First-principles data

Formula, Symmetry, Case, experiment, Functional, Result
Y2CoVN4, P21/m, -, -, r²SCAN, density 5.04 g/cm³; energy above competing phases 157 meV/atom; cohesive energy 5.77 eV/atom
cubic Zn₃Mn₅O₈, "I4̄3m, #217", -, -, r²SCAN+U, density 4.89 g/cm³; energy above competing phases 19 meV/atom
orthorhombic Rb₂K₂ZrPo₄, "Pbcn, #60", -, -, r²SCAN, density 4.57 g/cm³; energy above competing phases 1 meV/atom; cohesive energy 3.00 eV/atom
IrB, P-6m2, -, -, r²SCAN, density 15.67 g/cm³; energy above competing phases 46 meV/atom; cohesive energy 6.87 eV/atom; states at Fermi level 0.41 per eV per atom
trigonal CuAl, "P3̄m1, #164", spin-unpolarized, "CuAl (η, C2/m): density = 5.31 g/cm³", r²SCAN+rVV10, density 5.32 g/cm³; cohesive energy 4.11 eV/atom; states at Fermi level 0.191 per eV per atom
rhombohedral AgNbN₂, "R3̄m, #166", -, -, r²SCAN, density 7.06 g/cm³; energy above competing phases 228 meV/atom; cohesive energy 5.21 eV/atom
orthorhombic HgF₂, "Cmce, #64", -, HgF2 (Fm-3m): cohesive energy = 2.25 eV per atom (heats of formation), r²SCAN, density 8.64 g/cm³; cohesive energy 2.31 eV/atom
orthorhombic Sr₃MnO₄, "Pmn2₁, #31", -, -, r²SCAN, density 4.96 g/cm³; energy above competing phases 55 meV/atom; cohesive energy 5.18 eV/atom